Relaxed structures from a DFT study of a Ge vacancy near the interface of HfO2 on Ge(001)

They can include metastable forms and reference structures, such as a clean host or a free molecule. Learned potentials proposed many of the starting structures, and made any amorphous part.

A periodic cell (Ge87H4Hf37O86, charge -2), relaxed in r2SCAN:
214
Lattice="11.3521 0 0 0 11.3521 0 -0.0988 -0.4446 27.7928" pbc="T T T"
Ge 11.081 8.845 0.418
Ge 0.418 2.493 0.486
Ge 8.198 5.541 0.52
Ge 5.889 7.967 0.493
Ge 2.714 0.071 0.598
Ge 8.754 0.037 0.658
Ge 5.156 3.261 0.67
Ge 3.348 5.037 0.68
Ge 9.857 7.058 1.667
Ge 7.102 9.819 1.71
Ge 4.245 1.395 1.944
Ge 1.328 9.923 1.949
Ge 10.121 1.433 2.05
Ge 1.506 4.118 1.969
Ge 6.978 4.124 2.049
Ge 4.25 6.918 1.973
Ge 11.322 5.638 3.172
Ge 8.508 8.436 3.244
Ge 5.691 11.234 3.216
Ge 2.792 8.43 3.276
Ge 8.536 2.773 3.368
Ge 2.818 2.689 3.467
Ge 5.689 5.618 3.49
Ge 0.032 11.282 3.502
Ge 7.11 1.272 4.706
Ge 9.943 4.25 4.733
Ge 1.385 6.99 4.699
Ge 4.258 9.855 4.698
Ge 4.244 4.154 4.818
Ge 7.134 7.074 4.799
Ge 9.896 9.814 4.764
Ge 1.438 1.327 4.918
Ge 5.703 2.713 6.156
Ge -0.007 2.816 6.212
Ge 2.807 5.582 6.17
Ge 8.569 5.661 6.217
Ge -0.017 8.403 6.163
Ge 5.649 8.446 6.181
Ge 2.869 11.217 6.238
Ge 8.494 11.245 6.178
Ge 4.307 1.317 7.617
Ge 9.903 1.345 7.582
Ge 7.108 4.172 7.555
Ge 4.149 7.082 7.596
Ge 1.465 9.734 7.616
Ge 7.088 9.853 7.613
Ge 1.358 4.263 7.655
Ge 10.047 6.968 7.7
Ge 0 -0.136 8.945
Ge 5.612 5.599 8.925
Ge 2.832 2.776 8.968
Ge 8.55 2.82 9.029
Ge 8.556 8.438 9.015
Ge 5.668 -0.121 9.073
Ge 2.509 8.098 9.204
Ge 0.367 5.884 9.283
Ge 1.398 1.314 10.337
Ge 10.079 4.269 10.333
Ge 7.062 7 10.333
Ge 4.11 9.726 10.264
Ge 7.121 1.362 10.39
Ge 4.143 4.284 10.424
Ge 10.039 9.785 10.488
Ge 2.788 -0.136 11.724
Ge 8.557 5.651 11.723
Ge 2.474 5.767 11.739
Ge 5.575 8.383 11.711
Ge 0.014 2.709 11.791
Ge 5.637 2.781 11.829
Ge 8.6 -0.014 11.887
Ge 0.205 8.273 11.924
Ge 7.018 9.894 13.027
Ge 4.13 1.338 13.134
Ge 7.259 4.101 13.114
Ge 4.106 6.975 13.16
Ge 1.325 4.175 13.27
Ge 9.914 7.01 13.321
Ge 1.431 9.916 13.333
Ge 10.032 1.357 13.393
Ge 5.831 5.642 14.279
Ge 5.5 -0.18 14.422
Ge 10.789 5.077 14.521
Ge 8.152 8.35 14.521
Ge 9.091 3.286 14.608
Ge 3.175 8.754 14.605
Ge 2.608 2.547 14.667
O 6.714 7.212 14.705
Ge 0.241 0.1 14.91
O 4.408 9.985 15.258
H 6.308 0.495 15.554
O 1.467 1.353 15.556
O 5.792 5.196 16.009
H 11.223 5.324 15.953
O 3.521 2.843 16.121
O 2.594 8.456 16.227
O 7.947 8.797 16.248
O 8.718 2.989 16.337
O 2.966 5.624 16.352
O 10.859 10.819 16.358
O 8.422 5.915 16.675
Hf 6.545 7.098 16.844
O -0.008 7.917 17.013
O 4.294 0.525 17.324
O 4.921 8.022 17.26
Hf 1.812 6.907 17.417
O 8.052 0.482 17.475
O 5.768 3.007 17.488
Hf 7.478 4.162 17.463
Hf 3.967 4.403 17.524
Hf 3.982 9.782 17.54
O 2.051 10.643 17.534
Hf 2.4 1.312 17.676
Hf 6.173 1.08 17.93
O 0.236 5.656 17.938
Hf 0.219 9.716 18.029
O 2.182 3.328 18.106
Hf 8.143 9.806 18.138
Hf 9.799 6.714 18.187
O 6.079 10.258 18.19
O 5.819 5.589 18.366
Hf 9.707 1.549 18.475
O 7.586 7.688 18.52
O 0.476 1.206 18.566
O 9.83 8.618 18.826
O 9.827 10.899 18.84
O 2.79 5.676 18.886
O 1.851 8.327 18.892
O 8.02 2.696 18.981
O 10.441 3.47 18.963
O 8.307 5.234 18.968
Hf 0.886 4.268 19.282
O 3.927 9.888 19.566
O 2.864 1.126 19.738
O 5.733 0.962 19.837
O 4.233 3.755 19.859
Hf 6.763 6.422 19.922
O 0.555 10.212 20.058
O 7.731 10.173 20.123
O 10.205 6.149 20.177
Hf 9.045 4.003 20.464
O 5.948 8.152 20.503
Hf 0.983 0.861 20.633
O 10.061 1.375 20.595
Hf 5.724 10.231 20.553
Hf 2.404 9.098 20.742
O 1.239 2.877 20.824
Hf 3.39 5.431 20.837
Hf 4.411 2.077 20.872
Hf 9.567 10.403 20.944
O 1.231 5.448 21.003
O 7.828 5.418 21.331
O 3.334 7.356 21.326
O 5.351 5.776 21.473
O 10.445 3.921 21.911
Hf 10.974 6.747 21.929
O 9.538 8.583 21.896
O 4.173 9.546 22.029
O 2.013 10.843 21.972
O 8.053 3.005 22.058
O 0.893 8.322 22.13
O 5.431 0.319 22.204
O 8.366 0.142 22.349
O 10.9 -0.125 22.358
Hf 5.161 7.758 22.396
O 3.212 1.747 22.465
O 5.337 3.135 22.481
O 3.034 4.39 22.524
Hf 1.008 3.892 22.626
Hf 9.673 1.837 22.734
O 6.75 9.214 22.718
Hf 6.761 4.49 22.77
Hf 3.65 -0.123 23.281
O 0.354 2.056 23.399
O 9.538 6.439 23.351
O 6.772 6.699 23.368
Hf 0.601 9.884 23.441
O 0.646 5.725 23.518
Hf 8.384 8.206 23.635
Hf 6.81 -0.186 23.72
Hf 3.859 3.202 23.96
O 4.604 7.491 24.322
O 2.44 9.873 24.288
O 9.555 3.406 24.421
O 10.336 9.061 24.429
O 9.299 0.977 24.607
O 5.008 10.431 24.607
O 6.731 1.626 24.73
O 1.88 3.693 24.664
O 7.388 4.547 24.725
O 4.897 4.73 24.745
O 3.121 1.396 24.908
O 7.978 9.891 24.881
O 0.299 -0.143 25.13
Hf 9.376 5.381 25.065
Hf 1.144 1.719 25.246
Hf 6.088 6.31 25.29
Hf 1.462 5.73 25.442
O 8.132 7.008 25.456
Hf 8.268 2.437 25.633
Hf 3.683 8.88 25.554
Hf 9.722 10.631 25.589
O 2.19 7.531 25.669
O 11.01 5.737 26.154
O 11.193 2.474 26.643
O 5.236 7.814 26.644
O 8.64 4.124 26.938
O 2.614 4.968 26.912
H 0.284 8.059 26.881
O 8.513 0.603 26.976
H 5.532 2.438 27.043
O 3.379 9.966 27.215
O 1.582 0.898 27.569
O 6.705 6.057 27.59
O 9.863 9.789 27.575

A periodic cell (Ge87H4Hf37O86, charge -1, net moment 1 μB), relaxed in r2SCAN:
214
Lattice="11.3521 0 0 0 11.3521 0 -0.0988 -0.4446 27.7928" pbc="T T T"
Ge 11.084 8.856 0.415
Ge 0.428 2.498 0.486
Ge 8.205 5.547 0.519
Ge 5.894 7.972 0.492
Ge 2.719 0.071 0.599
Ge 8.756 0.044 0.657
Ge 5.166 3.263 0.674
Ge 3.357 5.039 0.678
Ge 9.863 7.066 1.662
Ge 7.106 9.824 1.709
Ge 4.249 1.397 1.943
Ge 10.126 1.443 2.046
Ge 1.517 4.122 1.97
Ge 6.989 4.131 2.05
Ge 4.259 6.921 1.974
Ge 1.328 9.932 1.952
Ge 11.329 5.645 3.162
Ge 8.514 8.445 3.24
Ge 5.697 11.239 3.214
Ge 2.797 8.437 3.267
Ge 8.544 2.779 3.367
Ge 0.034 -0.054 3.501
Ge 2.828 2.693 3.466
Ge 5.702 5.624 3.488
Ge 7.116 1.28 4.702
Ge 9.954 4.261 4.726
Ge 1.391 6.998 4.684
Ge 4.26 9.86 4.69
Ge 4.262 4.153 4.811
Ge 7.145 7.082 4.798
Ge 9.894 9.831 4.755
Ge 1.444 1.339 4.92
Ge 2.828 5.596 6.143
Ge -0.01 8.421 6.136
Ge 8.495 -0.093 6.178
Ge 5.715 2.715 6.158
Ge -0.006 2.831 6.213
Ge 8.576 5.659 6.213
Ge 5.658 8.459 6.171
Ge 2.878 11.224 6.23
Ge 4.315 1.314 7.612
Ge 9.909 1.359 7.582
Ge 7.119 4.178 7.557
Ge 1.42 4.258 7.633
Ge 4.169 7.074 7.578
Ge 1.45 9.753 7.595
Ge 7.086 9.863 7.607
Ge 10.042 7.016 7.678
Ge -0.001 -0.126 8.942
Ge 5.619 5.597 8.926
Ge 2.854 2.771 8.974
Ge 8.568 2.838 9.03
Ge 8.549 8.454 9.014
Ge 5.657 -0.134 9.07
Ge 2.503 8.1 9.139
Ge 0.355 5.875 9.204
Ge 1.401 1.319 10.329
Ge 7.065 7.004 10.326
Ge 4.096 9.708 10.29
Ge 7.124 1.363 10.39
Ge 4.163 4.273 10.429
Ge 10.093 4.289 10.377
Ge 10.024 9.805 10.48
Ge 2.776 -0.133 11.724
Ge 8.554 5.669 11.736
Ge 5.575 8.368 11.716
Ge 0.036 2.709 11.804
Ge 5.645 2.772 11.831
Ge 2.498 5.727 11.751
Ge 8.596 -0.013 11.892
Ge 0.143 8.301 11.936
Ge 7.008 9.896 13.022
Ge 4.133 1.333 13.133
Ge 7.263 4.099 13.108
Ge 4.106 6.967 13.162
Ge 1.333 4.172 13.29
Ge 9.903 7.014 13.344
Ge 1.424 9.911 13.32
Ge 10.029 1.364 13.387
Ge 5.83 5.633 14.282
Ge 5.493 -0.187 14.425
Ge 10.792 5.079 14.533
Ge 8.135 8.354 14.526
Ge 9.089 3.293 14.609
Ge 3.165 8.748 14.605
Ge 2.612 2.534 14.674
O 6.706 7.206 14.699
Ge 0.232 0.097 14.912
O 4.398 9.977 15.245
O 1.467 1.338 15.542
H 6.309 0.48 15.553
O 5.79 5.185 16.004
H 11.224 5.321 15.966
O 3.524 2.831 16.12
O 2.584 8.449 16.219
O 7.933 8.799 16.244
O 8.7 2.987 16.324
O 10.854 10.805 16.349
O 2.966 5.616 16.351
O 8.419 5.911 16.671
Hf 6.539 7.092 16.848
O -0.007 7.909 17.012
O 4.913 8.018 17.247
O 4.292 0.516 17.323
Hf 1.81 6.9 17.418
O 8.052 0.479 17.482
O 5.761 3.001 17.493
Hf 7.47 4.156 17.471
Hf 3.962 4.394 17.531
O 2.048 10.636 17.529
Hf 3.98 9.776 17.551
Hf 2.399 1.302 17.694
Hf 6.171 1.073 17.938
O 0.235 5.646 17.931
Hf 0.218 9.707 18.035
O 2.176 3.321 18.101
Hf 8.139 9.802 18.145
Hf 9.798 6.704 18.186
O 6.075 10.253 18.187
O 5.817 5.586 18.361
Hf 9.705 1.542 18.492
O 7.576 7.686 18.518
O 0.473 1.197 18.568
O 9.825 8.608 18.819
O 9.827 10.889 18.845
O 2.786 5.669 18.886
O 1.854 8.324 18.889
O 8.017 2.698 18.981
O 10.439 3.466 18.964
O 8.303 5.235 18.968
Hf 0.883 4.263 19.284
O 3.926 9.884 19.572
O 2.861 1.118 19.74
O 5.731 0.956 19.843
O 4.228 3.75 19.856
Hf 6.758 6.42 19.925
O 0.559 10.205 20.059
O 7.726 10.169 20.124
O 10.207 6.141 20.176
Hf 9.045 4.007 20.466
O 5.944 8.149 20.506
Hf 0.978 0.854 20.643
O 10.056 1.371 20.598
Hf 5.722 10.228 20.564
Hf 2.401 9.094 20.747
O 1.237 2.871 20.824
Hf 3.387 5.427 20.84
Hf 4.412 2.076 20.878
O 1.23 5.444 21.006
Hf 9.558 10.402 20.954
O 7.827 5.42 21.333
O 3.331 7.352 21.328
O 5.349 5.773 21.473
O 10.444 3.917 21.912
Hf 10.973 6.745 21.93
O 9.534 8.581 21.898
O 4.167 9.542 22.036
O 2.011 10.84 21.978
O 8.052 3.006 22.06
O 0.89 8.32 22.135
O 5.427 0.316 22.209
O 8.361 0.14 22.349
O 10.898 -0.126 22.36
Hf 5.156 7.754 22.399
O 3.209 1.746 22.468
O 5.336 3.135 22.479
O 3.034 4.388 22.527
Hf 1.009 3.891 22.626
Hf 9.671 1.839 22.737
O 6.745 9.214 22.718
Hf 6.76 4.489 22.771
Hf 3.647 -0.125 23.285
O 9.535 6.44 23.349
O 0.354 2.055 23.399
O 6.769 6.695 23.371
Hf 0.597 9.883 23.446
O 0.639 5.721 23.522
Hf 8.38 8.206 23.636
Hf 6.807 -0.185 23.726
Hf 3.861 3.199 23.962
O 4.603 7.489 24.327
O 2.434 9.876 24.299
O 9.559 3.406 24.424
O 10.329 9.064 24.432
O 9.277 0.979 24.606
O 5.004 10.428 24.611
O 6.712 1.631 24.73
O 1.881 3.694 24.667
O 7.392 4.537 24.728
O 4.902 4.727 24.746
O 3.119 1.395 24.911
O 7.971 9.888 24.884
O 0.289 -0.136 25.133
Hf 9.382 5.383 25.062
Hf 1.144 1.721 25.242
Hf 6.088 6.308 25.29
Hf 1.46 5.731 25.442
O 8.13 7.003 25.458
Hf 8.251 2.452 25.623
Hf 3.683 8.879 25.554
Hf 9.713 10.636 25.587
O 2.187 7.531 25.672
O 11.01 5.743 26.16
O 11.207 2.486 26.649
O 5.237 7.813 26.647
O 8.642 4.126 26.943
O 2.62 4.973 26.917
H 0.301 8.069 26.885
O 8.507 0.606 26.98
H 5.546 2.432 27.051
O 3.386 9.957 27.228
O 1.584 0.894 27.577
O 6.71 6.062 27.6
O 9.862 9.793 27.579

A periodic cell (Ge87H4Hf37O86), relaxed in r2SCAN:
214
Lattice="11.3521 0 0 0 11.3521 0 -0.0988 -0.4446 27.7928" pbc="T T T"
Ge 0.356 2.443 0.486
Ge 5.841 7.939 0.521
Ge 11.084 8.776 0.47
Ge 2.654 0.047 0.629
Ge 3.293 4.989 0.648
Ge 8.137 5.514 0.553
Ge 5.119 3.226 0.679
Ge 8.773 11.303 0.716
Ge 9.819 7.017 1.698
Ge 7.079 9.774 1.738
Ge 4.206 1.369 1.956
Ge 1.462 4.081 1.961
Ge 4.199 6.873 1.973
Ge 1.306 9.89 1.997
Ge 10.1 1.395 2.096
Ge 6.933 4.085 2.075
Ge 11.3 5.605 3.177
Ge 5.667 11.212 3.219
Ge 2.776 8.396 3.294
Ge 8.487 8.403 3.276
Ge 8.51 2.748 3.386
Ge 2.783 2.67 3.472
Ge 5.654 5.595 3.502
Ge 0.02 11.255 3.546
Ge 7.084 1.248 4.706
Ge 9.935 4.231 4.74
Ge 1.364 6.961 4.703
Ge 4.247 9.821 4.701
Ge 4.213 4.132 4.829
Ge 7.117 7.04 4.827
Ge 9.881 9.78 4.794
Ge 1.433 1.308 4.949
Ge 5.689 2.699 6.146
Ge -0.021 2.81 6.224
Ge 2.787 5.581 6.184
Ge 8.582 5.634 6.242
Ge -0.006 8.376 6.184
Ge 5.637 8.435 6.198
Ge 2.88 11.19 6.247
Ge 8.476 11.23 6.172
Ge 7.1 4.16 7.541
Ge 4.319 1.291 7.606
Ge 9.891 1.336 7.563
Ge 4.151 7.044 7.615
Ge 1.452 9.719 7.637
Ge 7.086 9.836 7.608
Ge 1.397 4.229 7.676
Ge 10.066 6.98 7.751
Ge -0.008 -0.119 8.918
Ge 5.635 5.582 8.922
Ge 2.863 2.74 8.961
Ge 8.53 2.795 8.999
Ge 8.545 8.443 9.021
Ge 5.699 -0.114 9.06
Ge 2.588 8.162 9.247
Ge 0.298 5.734 9.351
Ge 1.396 1.309 10.306
Ge 7.065 6.998 10.322
Ge 4.171 9.757 10.271
Ge 7.13 1.368 10.399
Ge 4.211 4.221 10.389
Ge 10.002 4.196 10.383
Ge 9.981 9.868 10.447
Ge 2.542 5.679 11.626
Ge 2.791 -0.128 11.677
Ge 8.525 5.648 11.728
Ge 5.6 8.388 11.7
Ge 0.017 2.676 11.784
Ge 5.657 2.772 11.827
Ge 8.616 0.018 11.908
Ge 0.037 8.468 11.963
Ge 7.011 9.932 12.999
Ge 4.13 1.321 13.069
Ge 7.227 4.122 13.126
Ge 4.087 7.003 13.097
Ge 1.321 4.18 13.194
Ge 9.892 7.01 13.297
Ge 1.44 9.986 13.312
Ge 10.047 1.392 13.419
Ge 5.795 5.673 14.289
Ge 5.514 -0.133 14.402
Ge 10.821 5.101 14.488
Ge 8.128 8.386 14.488
Ge 2.687 2.589 14.583
Ge 9.084 3.342 14.592
Ge 3.178 8.787 14.565
O 6.71 7.233 14.68
Ge 0.319 0.215 14.975
O 4.436 10.005 15.21
H 6.312 0.578 15.505
O 1.584 1.441 15.564
O 3.88 3.127 15.686
H 11.275 5.337 15.917
O 5.817 5.278 16.021
O 3.052 5.641 16.181
O 2.682 8.437 16.182
O 7.979 8.822 16.201
O 8.701 3.05 16.288
O 10.991 10.837 16.399
O 8.475 5.954 16.67
Hf 6.635 7.143 16.859
O 0.165 7.82 16.901
Hf 4.109 4.402 17.315
Hf 1.954 6.826 17.347
O 4.965 7.988 17.31
O 4.338 0.68 17.392
O 5.858 3.039 17.441
O 2.19 10.628 17.392
O 8.208 0.54 17.527
Hf 7.56 4.211 17.517
Hf 4.147 9.798 17.488
O 6.158 10.357 17.79
Hf 2.442 1.21 17.893
O 2.355 3.249 17.855
O 0.344 5.611 17.913
Hf 0.469 9.594 17.924
Hf 6.254 1.134 17.99
Hf 9.928 6.793 18.089
Hf 8.21 9.896 18.113
O 5.984 5.597 18.379
O 9.919 8.824 18.402
O 7.671 7.756 18.533
O 0.463 1.254 18.642
Hf 9.726 1.559 18.631
O 2.96 5.58 18.739
O 1.995 8.271 18.809
O 10.475 3.528 18.918
O 8.003 2.718 19.001
O 8.477 5.271 19.003
Hf 1.018 4.127 19.12
O 9.729 -0.309 19.361
O 4.034 9.881 19.542
O 0.879 10.253 19.85
O 5.74 0.887 19.888
O 2.851 1.068 19.871
O 4.283 3.66 19.899
Hf 6.887 6.483 19.94
O 10.319 6.655 20.038
O 7.54 10.109 20.044
Hf 9.116 3.981 20.487
O 5.954 8.143 20.574
Hf 0.844 0.814 20.726
Hf 3.446 5.386 20.732
Hf 2.424 9.089 20.686
Hf 5.647 10.23 20.733
O 10.008 1.829 20.772
O 1.206 2.842 20.777
O 1.345 5.362 20.794
Hf 4.429 2.038 20.959
Hf 9.173 10.341 21.197
O 7.921 5.468 21.35
O 3.346 7.312 21.265
O 5.4 5.746 21.452
O 10.51 4.495 21.84
Hf 10.88 6.708 21.911
O 0.834 8.332 22.024
O 9.36 8.509 21.957
O 1.931 10.855 22.039
O 8.081 3.09 22.106
O 4.092 9.524 22.071
O 10.802 -0.192 22.194
O 5.341 0.318 22.329
O 8.189 0.221 22.443
Hf 5.084 7.702 22.392
O 3.165 1.758 22.512
Hf 1.029 3.97 22.5
O 3.062 4.404 22.486
O 5.348 3.122 22.585
Hf 6.754 4.542 22.743
Hf 9.534 1.832 22.814
O 6.692 9.263 22.765
O 0.24 2.109 23.258
Hf 3.533 -0.114 23.356
O 0.801 5.833 23.437
O 6.706 6.721 23.393
Hf 0.567 9.829 23.369
O 9.522 6.45 23.467
Hf 8.297 8.151 23.743
Hf 6.661 -0.241 23.914
Hf 3.79 3.229 23.978
O 4.537 7.487 24.34
O 2.373 9.768 24.284
O 9.457 3.358 24.449
O 10.302 9.038 24.412
O 1.775 3.685 24.58
O 9.347 0.905 24.669
O 7.275 4.609 24.702
O 4.905 10.444 24.704
O 2.975 1.38 24.924
O 6.775 1.56 24.907
O 4.74 4.741 24.881
O 0.29 -0.159 25.038
O 7.952 9.874 24.961
Hf 1 1.752 25.14
Hf 9.259 5.351 25.114
Hf 5.988 6.28 25.318
Hf 1.415 5.705 25.396
O 8.052 7 25.532
Hf 3.587 8.822 25.608
Hf 9.758 10.553 25.623
Hf 8.344 2.307 25.781
O 2.138 7.482 25.803
O 10.963 5.668 26.096
O 11.062 2.37 26.641
O 5.18 7.798 26.68
O 2.512 4.834 26.888
H 0.305 7.969 26.947
O 8.547 0.53 27.047
O 8.566 4.093 26.965
H 5.521 2.381 27.071
O 3.316 9.946 27.248
O 1.491 0.834 27.608
O 6.644 6.024 27.632
O 9.883 9.723 27.618

A periodic cell (Ge87H4Hf37O86, charge +2), relaxed in r2SCAN:
214
Lattice="11.3521 0 0 0 11.3521 0 -0.0988 -0.4446 27.7928" pbc="T T T"
Ge 0.346 2.39 0.485
Ge 8.159 5.491 0.544
Ge 5.868 7.921 0.502
Ge 11.152 8.71 0.48
Ge 2.651 0.005 0.65
Ge 5.135 3.184 0.644
Ge 3.303 4.941 0.627
Ge 8.848 11.205 0.718
Ge 9.853 6.976 1.688
Ge 7.101 9.741 1.724
Ge 4.223 1.337 1.938
Ge 4.216 6.845 1.939
Ge 1.478 4.034 1.953
Ge 6.946 4.054 2.046
Ge 1.32 9.857 2.026
Ge 10.111 1.355 2.103
Ge 11.323 5.568 3.159
Ge 8.51 8.379 3.248
Ge 5.699 11.195 3.198
Ge 2.805 8.366 3.276
Ge 8.519 2.721 3.366
Ge 2.816 2.63 3.461
Ge 5.678 5.572 3.469
Ge 0.041 11.242 3.555
Ge 7.095 1.24 4.696
Ge 9.951 4.207 4.72
Ge 1.381 6.941 4.666
Ge 4.268 9.801 4.674
Ge 4.236 4.114 4.795
Ge 7.146 7.014 4.801
Ge 9.879 9.773 4.765
Ge 1.448 1.297 4.952
Ge 5.714 2.696 6.133
Ge 2.797 5.557 6.124
Ge -0.021 8.347 6.118
Ge -0.011 2.807 6.216
Ge 8.602 5.609 6.224
Ge 5.693 8.452 6.156
Ge 2.937 11.188 6.231
Ge 8.498 11.237 6.156
Ge 7.112 4.165 7.539
Ge 4.233 6.964 7.515
Ge 1.343 9.789 7.539
Ge 4.332 1.311 7.606
Ge 9.903 1.346 7.559
Ge 1.454 4.212 7.639
Ge 7.118 9.837 7.594
Ge 10.055 7.01 7.72
Ge -0.018 -0.085 8.947
Ge 5.668 5.576 8.942
Ge 2.86 8.445 8.89
Ge 5.758 -0.08 9.02
Ge 2.893 2.755 8.97
Ge 8.558 2.82 8.982
Ge 8.556 8.461 9.029
Ge 0.249 5.684 9.216
Ge 1.412 1.344 10.302
Ge 7.067 7.032 10.331
Ge 4.234 9.832 10.335
Ge 7.165 1.397 10.404
Ge 4.226 4.238 10.411
Ge 10.012 4.241 10.416
Ge 9.975 9.884 10.462
Ge 2.564 5.684 11.65
Ge 2.807 -0.076 11.685
Ge 8.537 5.7 11.742
Ge 5.609 8.401 11.745
Ge 0.027 2.711 11.774
Ge 5.689 2.788 11.832
Ge 8.613 0.04 11.929
Ge 0.018 8.509 11.985
Ge 7.008 9.964 13.04
Ge 4.167 1.358 13.09
Ge 7.248 4.155 13.119
Ge 1.323 4.201 13.199
Ge 4.066 7.042 13.151
Ge 9.902 7.042 13.331
Ge 1.464 10.001 13.271
Ge 10.052 1.438 13.401
Ge 5.806 5.702 14.272
Ge 5.495 -0.117 14.453
Ge 10.848 5.138 14.511
Ge 8.146 8.411 14.506
Ge 2.709 2.632 14.581
Ge 9.097 3.388 14.598
Ge 3.147 8.835 14.639
O 6.71 7.276 14.665
Ge 0.365 0.27 14.889
O 4.373 10.069 15.25
O 1.615 1.467 15.516
H 6.3 0.566 15.563
O 3.847 3.273 15.674
H -0.05 5.385 15.939
O 5.798 5.301 15.993
O 2.527 8.546 16.219
O 8.018 8.871 16.214
O 11.034 10.828 16.244
O 8.673 3.082 16.272
O 2.991 5.799 16.256
O 8.444 5.995 16.646
Hf 6.584 7.172 16.841
O -0.044 7.97 17.052
O 4.958 8.134 17.192
Hf 4.033 4.519 17.345
O 4.311 0.68 17.44
Hf 1.837 6.958 17.418
O 8.063 0.615 17.545
O 5.772 3.105 17.49
Hf 7.485 4.232 17.473
Hf 4.082 9.882 17.632
O 2.115 10.683 17.583
O 2.327 3.325 17.883
O 0.274 5.673 17.874
Hf 2.397 1.28 18.015
Hf 0.298 9.774 17.982
Hf 6.203 1.22 18.087
Hf 8.12 9.921 18.108
O 6.138 10.388 18.086
Hf 9.841 6.774 18.184
O 5.841 5.693 18.331
O 7.626 7.802 18.499
Hf 9.706 1.6 18.618
O 0.462 1.314 18.661
O 9.915 10.897 18.653
O 2.848 5.657 18.8
O 10.45 3.547 18.93
O 8.304 5.334 18.946
O 1.928 8.395 18.871
O 7.996 2.796 18.98
O 9.941 8.632 19.045
Hf 0.983 4.228 19.142
O 4.064 9.932 19.643
Hf 6.777 6.522 19.923
O 5.778 0.959 19.995
O 2.823 1.079 19.957
O 4.214 3.696 19.984
O 0.588 10.3 20.031
O 10.236 6.154 20.09
O 7.861 10.245 20.14
Hf 9.119 4.175 20.443
O 5.992 8.23 20.561
O 10.008 1.449 20.659
O 1.18 2.916 20.746
Hf 2.441 9.143 20.737
Hf 9.804 9.957 20.709
Hf 3.396 5.418 20.8
Hf 5.844 10.294 20.802
Hf 0.856 0.91 20.915
O 1.295 5.409 20.874
Hf 4.422 2.066 21.054
O 7.862 5.559 21.317
O 3.333 7.38 21.263
O 5.359 5.799 21.431
O 10.47 4.383 21.93
Hf 10.882 6.629 21.935
O 9.399 8.362 21.859
O 8.09 3.135 21.989
O 0.788 8.297 21.966
O 4.12 9.576 22.087
O 1.904 10.836 22.091
O 10.706 10.961 22.276
O 5.304 0.364 22.396
Hf 5.081 7.775 22.402
O 3.103 1.782 22.541
Hf 0.98 3.942 22.523
O 8.046 0.331 22.576
O 3.019 4.458 22.569
Hf 9.401 1.697 22.709
O 5.305 3.156 22.668
Hf 6.761 4.548 22.702
O 6.659 9.298 22.752
O 0.269 1.934 23.039
Hf 3.522 -0.127 23.406
O 9.491 6.406 23.44
O 6.688 6.751 23.355
Hf 0.561 9.724 23.408
O 0.751 5.827 23.471
Hf 8.308 8.158 23.666
Hf 6.673 -0.2 23.958
Hf 3.713 3.259 24.041
O 2.408 9.658 24.245
O 4.518 7.468 24.328
O 9.489 3.354 24.439
O 10.297 8.922 24.411
O 1.631 3.631 24.581
O 7.245 4.646 24.637
O 9.607 0.909 24.689
O 4.863 10.453 24.765
O 2.829 1.353 24.928
O 7.987 9.871 24.921
O 6.954 1.522 25.041
Hf 0.839 1.665 25.023
O 4.672 4.727 24.993
O 0.366 -0.322 25.092
Hf 9.226 5.346 25.093
Hf 5.984 6.279 25.278
Hf 1.359 5.678 25.423
O 8.029 7.014 25.487
Hf 3.589 8.796 25.618
Hf 9.787 10.472 25.609
Hf 8.569 2.245 25.843
O 2.135 7.431 25.844
O 10.911 5.685 26.122
O 10.988 2.281 26.653
O 5.2 7.779 26.672
O 8.573 4.083 26.949
O 2.424 4.744 26.912
H 5.538 2.32 27.048
H 0.472 7.907 27.006
O 8.654 0.417 27.055
O 3.297 9.882 27.287
O 6.686 6.02 27.643
O 9.934 9.614 27.622
O 1.455 0.762 27.665
